compound  symmetry  case  method  remark  surface energy [J/m2]
rhombohedral Pd₄Ag₃(0001) slab  R3̄m  -  DFT (r2SCAN)  -  1.25
monoclinic Ba₂Sb₃(021) slab  P2₁/c  -  r2SCAN+rVV10  perhaps lowered by a distortion  0.53
ZrZn16Ge15As8P24  P1  (1-21) surface  DFT (r2SCAN)  may be polar  0.95
orthorhombic Sc₂TiN(103) slab  Immm  -  r2SCAN+rVV10  -  1.70
tetragonal Ca₂Eu₂In₂N(105) slab  I4₁/amd  -  DFT (r2SCAN)  -  0.80
cubic InGa₁₅N₁₆(411) slab  Im3̄m  -  DFT (r2SCAN)  perhaps lowered by a distortion  1.27
GaSiO3  I41/a  (112) surface  DFT (r2SCAN)  may be polar  0.92
rhombohedral Zn₃Al₂S₆(112̄3) slab  R3  -  r2SCAN+rVV10  -  0.76
hexagonal KGaGe(112̄4) slab  P6₃/mmc  -  DFT (r2SCAN)  -  0.56
cubic ZrTaCo₄(211) slab  F4̄3m  -  DFT (r2SCAN)  -  2.55
epsilon-tantalum(III) nitride(112̄2) slab  P6̄2m  -  DFT (r2SCAN)  -  2.71
monoclinic GaAlTe₃(021) slab  Cc  -  r2SCAN+rVV10  -  0.49
tetragonal Sc₂Ir₅GeB₂(110) slab  P4/mbm  alternative termination  DFT (r2SCAN)  -  2.21
cubic Tm₄Ir₇Ge₆(321) slab  Im3̄m  -  DFT (r2SCAN)  -  1.97
tetragonal TiZn₈Si₇Sb₁₆(103) slab  I4̄  -  DFT (r2SCAN)  may be polar  0.64
brannerite-type thorium titanate(101̄) slab  -  -  r2SCAN+rVV10  -  1.09